Within r²SCAN, monoclinic Sr3Pt4Ga7 (C2/m, no. 12) is found to have a spectral width of the hyperbolic regime of 0.00 eV and a mean ε2 over 800–2500 nm (interband only, no Drude term) of 51.
monoclinic La2Mg2Ru (C2/c, no. 15) was studied in r²SCAN, where its spectral width of the hyperbolic regime equals 0.00 eV and its mean ε2 over 800–2500 nm (interband only, no Drude term) equals 37.
Within r²SCAN, orthorhombic La2PtSi (Amm2, no. 38) is found to have a spectral width of the hyperbolic regime of 0.00 eV and a mean ε2 over 800–2500 nm (interband only, no Drude term) of 34.
Within r²SCAN, BaLaAu2 (P21/m) is found to have a spectral width of the hyperbolic regime of 0.00 eV and a mean ε2 over 800–2500 nm (interband only, no Drude term) of 32.
Within r²SCAN, Nb6CrRu (I4/mmm) is found to have a spectral width of the hyperbolic regime of 0.00 eV and a mean ε2 over 800–2500 nm (interband only, no Drude term) of 49.
Mg2TiZn3 (P4/mmm) was studied in r²SCAN, where its spectral width of the hyperbolic regime equals 0.00 eV and its mean ε2 over 800–2500 nm (interband only, no Drude term) equals 48.
orthorhombic Ca5RhPd2 (Pbam, no. 55) was studied in r²SCAN, where its spectral width of the hyperbolic regime equals 0.00 eV and its mean ε2 over 800–2500 nm (interband only, no Drude term) equals 29.
rhombohedral Y2SnN (R-3m, no. 166) was studied in r²SCAN, where its spectral width of the hyperbolic regime equals 0.00 eV and its mean ε2 over 800–2500 nm (interband only, no Drude term) equals 26.
Within r²SCAN, tetragonal Mg3Ga2Sn (P4/mmm, no. 123) is found to have a spectral width of the hyperbolic regime of 0.00 eV and a mean ε2 over 800–2500 nm (interband only, no Drude term) of 25.
La2Zn3In3 (Pmmm) was studied in r²SCAN, where its spectral width of the hyperbolic regime equals 0.00 eV and its mean ε2 over 800–2500 nm (interband only, no Drude term) equals 54.
Sc3MgIr2 (P4/mmm) was studied in r²SCAN, where its spectral width of the hyperbolic regime equals 0.00 eV and its mean ε2 over 800–2500 nm (interband only, no Drude term) equals 37.
Sr2MgNiSn6 (P-3m1) was studied in r²SCAN, where its spectral width of the hyperbolic regime equals 0.00 eV and its mean ε2 over 800–2500 nm (interband only, no Drude term) equals 43.
Within r²SCAN, tetragonal MgMoPt2 (P4/mmm, no. 123) is found to have a spectral width of the hyperbolic regime of 0.00 eV and a mean ε2 over 800–2500 nm (interband only, no Drude term) of 41.
Within r²SCAN, tetragonal BaScGa2 (P4/mmm, no. 123) is found to have a spectral width of the hyperbolic regime of 0.00 eV and a mean ε2 over 800–2500 nm (interband only, no Drude term) of 16.
Within r²SCAN, hexagonal BaAlSi (P-6m2, no. 187) is found to have a spectral width of the hyperbolic regime of 0.20 eV and a mean ε2 over 800–2500 nm (interband only, no Drude term) of 7.1.
Within r²SCAN, rhombohedral ordered Ba0.25Sr0.75Al2 (R3m, no. 160) is found to have a spectral width of the hyperbolic regime of 0.00 eV and a mean ε2 over 800–2500 nm (interband only, no Drude term) of 38.